First-principles data

Calculations on GaSr₂Si (P2₁/m) with r²SCAN yield a single-crystal elastic constant C44 of 36.8 GPa, a single-crystal elastic constant C55 of 24.4 GPa, a single-crystal elastic constant C66 of 29.0 GPa, a single-crystal elastic constant C15 of 3.1 GPa, a single-crystal elastic constant C25 of 0.2 GPa and a single-crystal elastic constant C35 of 0.9 GPa.

With r2SCAN+rVV10, we obtain for Pb₃CsBr₇ (C2/m) a single-crystal elastic constant C11 of 29.7 GPa, a single-crystal elastic constant C12 of 17.3 GPa, a single-crystal elastic constant C13 of 18.0 GPa, a single-crystal elastic constant C22 of 63.9 GPa, a single-crystal elastic constant C23 of 19.8 GPa and a single-crystal elastic constant C33 of 34.8 GPa.

Calculations on vacancy-ordered double perovskite cesium hexachlorotitanate with r2SCAN+rVV10 yield a single-crystal elastic constant C11 of 23.8 GPa, a single-crystal elastic constant C12 of 12.1 GPa and a single-crystal elastic constant C44 of 10.6 GPa.

With r²SCAN, we obtain for La8AuAl2 (C2/m) a single-crystal elastic constant C46 of 0.6 GPa.

Calculations on AuBa₂O₄ (I4/mmm) with r²SCAN yield a single-crystal elastic constant C11 of 193 GPa, a single-crystal elastic constant C12 of 74.3 GPa, a single-crystal elastic constant C13 of 58.0 GPa, a single-crystal elastic constant C33 of 205 GPa, a single-crystal elastic constant C44 of 38.3 GPa and a single-crystal elastic constant C66 of 39.9 GPa.

With r²SCAN, we obtain for VTiLa₂N₅ (Cmc2₁) a single-crystal elastic constant C11 of 299 GPa, a single-crystal elastic constant C12 of 105 GPa, a single-crystal elastic constant C13 of 72.7 GPa, a single-crystal elastic constant C22 of 209 GPa, a single-crystal elastic constant C23 of 126 GPa and a single-crystal elastic constant C33 of 180 GPa.

With r2SCAN+rVV10, we obtain for BaSbF (P2₁/m) a single-crystal elastic constant C46 of -7.2 GPa.

Calculations on PtIrRuNb (Pmmm) with r²SCAN yield a single-crystal elastic constant C44 of 221 GPa, a single-crystal elastic constant C55 of 231 GPa and a single-crystal elastic constant C66 of 241 GPa.

With r²SCAN, we obtain for CuSrKH₄ (P2₁/m) a single-crystal elastic constant C46 of -2.6 GPa.

Calculations on α-bismuth monoiodide with r2SCAN+rVV10 yield a single-crystal elastic constant C44 of 2.4 GPa, a single-crystal elastic constant C55 of 5.3 GPa, a single-crystal elastic constant C66 of 14.9 GPa, a single-crystal elastic constant C15 of 0.3 GPa, a single-crystal elastic constant C25 of -1.5 GPa and a single-crystal elastic constant C35 of 4.0 GPa.

Calculations on C₁₀H₈O₂ (P2₁) with r2SCAN+rVV10 yield a single-crystal elastic constant C44 of 11.0 GPa, a single-crystal elastic constant C55 of 8.8 GPa, a single-crystal elastic constant C66 of 6.7 GPa, a single-crystal elastic constant C15 of -0.2 GPa, a single-crystal elastic constant C25 of -2.5 GPa and a single-crystal elastic constant C35 of -3.2 GPa.

With r²SCAN, we obtain for CaPt4In6 (P-6m2) a single-crystal elastic constant C11 of 140 GPa, a single-crystal elastic constant C12 of 95.6 GPa, a single-crystal elastic constant C13 of 99.5 GPa, a single-crystal elastic constant C33 of 136 GPa and a single-crystal elastic constant C44 of 33.9 GPa.

With r2SCAN+rVV10, we obtain for V₂PtS₆ (C2/m) a single-crystal elastic constant C46 of -1.9 GPa.

Calculations on ZrSc₃Sb₄ (Cmmm) with r2SCAN+rVV10 yield a single-crystal elastic constant C11 of 136 GPa, a single-crystal elastic constant C12 of 25.1 GPa, a single-crystal elastic constant C13 of 76.4 GPa, a single-crystal elastic constant C22 of 188 GPa, a single-crystal elastic constant C23 of 24.8 GPa and a single-crystal elastic constant C33 of 136 GPa.

With r2SCAN+rVV10, we obtain for Sc₂CaSe₄ (P2/m) a single-crystal elastic constant C11 of 114 GPa, a single-crystal elastic constant C12 of 27.4 GPa, a single-crystal elastic constant C13 of 32.1 GPa, a single-crystal elastic constant C22 of 112 GPa, a single-crystal elastic constant C23 of 25.9 GPa and a single-crystal elastic constant C33 of 79.1 GPa.

Calculations on C₈H₉NOS (P1̄) with r2SCAN+rVV10 yield a single-crystal elastic constant C45 of 1.5 GPa, a single-crystal elastic constant C46 of -0.7 GPa and a single-crystal elastic constant C56 of 0.3 GPa.